First-principles data

With PBEsol on r2SCAN+rVV10 geometries, we obtain for an isolated slab with 8 metal-atom layers built from bulk ferroelectric Pca21 HfO2 in the (011) orientation (polarization along c, per 37 Å² cell: 2 H2O on each side, 1 H⁺ removed from the positive side and added to the negative side) (remark: not checked against measurements; rough, as the bare film leaves this phase) an energy change from the bare film (per cell, taking up H2O, negative if favorable) of -5.247 eV.